DFT results

compound; symmetry; case; measured; method; result
NbMoWReSe8; Pmm2; +1.5% biaxial strain in the (010) plane; -; r²SCAN+D3(BJ); "D(E) averaged from about 0.4 eV below to about 0.4 eV above EF 0.387 states/eV per atom; E(ε) − E(0) 5.793 meV atom⁻¹; average in-plane stress (σxx + σyy)/2 (tensile > 0) 3.001 GPa"
YAgSe₂; R3̄m, No. 166; keeping the ScAgSe₂ lattice; -; WC; electron effective mass m* 0.67 mₑ
Sr3V2O8; R-3m; -; optical gap 3.85 eV (rhombohedral, fundamental absorption boundary, optical absorption); GW (G0W0@PBE); theoretical Eg^dir 6.345 eV
3R delafossite YCuO₂; -; -; -; r2SCAN meta-GGA; atomic volume 15.3 Å3/atom